Calculated properties

- ordered Sn$_{0.5}$Si$_{0.5}$O$_{2}$ (space group Pc, No. 7): r2SCAN meta-GGA d$_{min}$(Sn–first shell) 1.920 Å, d$_{max}$ from Sn to its first coordination shell 2.187 Å